| Formula | Symmetry | Theory | Real dielectric function ε_1(633 nm) | Imaginary part of the dielectric constant at a wavelength of 633 nm |
|---|---|---|---|---|
| HoGa6 | P4/nbm | DFT (r2SCAN) | -1.4 | 38 |
| ordered Zr0.5Ti0.5Mo7 | Cmmm | DFT (r2SCAN) | -2.9 | 30 |
| BaYMg2 | P4/mmm | DFT (r2SCAN) | -2.8 | 11 |
| YGa6Al5 | Cmmm | DFT (r2SCAN) | -40 | 36 |
| CaPd2As2 | P4/mmm | DFT (r2SCAN) | -1.0 | 12 |
| LaNiSi3 | I4mm | DFT (r2SCAN) | 2.7 | 27 |
| Y5Ru3Ga2 | I213 | DFT (r2SCAN) | 7.8 | 22 |
| Hf2RuAu3 | P4mm | DFT (r2SCAN) | 16 | 15 |
| YbCdSn | P-62m | DFT (r2SCAN) | 9.4 | 33 |
| FeNi3 | Pmmm | DFT (r2SCAN) | -7.8 | 29 |
| GdMo2Al4 | I4/mmm | DFT (r2SCAN) | 1.5 | 17 |
| LaTaN2 | Pnma | DFT (r2SCAN) | 0.16 | 11 |